amorphous InGaZnO4 (cooled at 3 K/ps), O atom (bonded to 2 In, 1 Ga and 1 Zn; 3.08 Å from the defect) at an O vacancy holding two H (charge 0; as two H on metals; the missing O was bonded to 1 In, 1 Ga and 2 Zn; nearest metals Ga at 1.9 Å, Zn at 2.2 Å, In at 2.4 Å, Zn at 2.5 Å and Ga at 3.5 Å) / HSE06 on r2SCAN geometries (remark: such values missed their lab check; a learned potential made the glass) / ¹⁷O NMR quadrupolar coupling parameter C_Q -2.51 MHz